Q: What does r2SCAN+rVV10 give for one CO molecule on free-standing monolayer h-BN with a six-atom hole (one ring) whose 6 rim atoms each carry one H (at the transition state for passing through)?
A: The harmonic wavenumber of the guest with the sheet held still (highest mode) is 2117 cm-1, the harmonic wavenumber of the guest with the sheet held still (2nd highest mode) is 220 cm-1, the harmonic wavenumber of the guest with the sheet held still (3rd highest mode) is 216 cm-1, the harmonic wavenumber of the guest with the sheet held still (4th highest mode) is 178 cm-1 and the harmonic wavenumber of the guest with the sheet held still (5th highest mode) is 133 cm-1.

Task: estimate the r2SCAN+rVV10 result for a single HF molecule on a suspended graphene membrane with one hydrogen-passivated pore (six atoms of one ring removed, 6 edge sites, one H per site) (at the TS for diffusion through the layer).
Answer: harmonic wavenumber of the guest with the sheet held still (highest mode) 3851 cm-1, harmonic wavenumber of the guest with the sheet held still (2nd highest mode) 480 cm-1, harmonic wavenumber of the guest with the sheet held still (3rd highest mode) 367 cm-1, harmonic wavenumber of the guest with the sheet held still (4th highest mode) 281 cm-1, harmonic wavenumber of the guest with the sheet held still (5th highest mode) 241 cm-1 and imaginary wavenumber along the path with the sheet held still 119 cm-1